Calculated properties

At the HSE level, a (11-20)-oriented surface of Cu3AuOS (R3m, #160) (d_slab = 6.6 Å) shows an EA of 3.78 eV.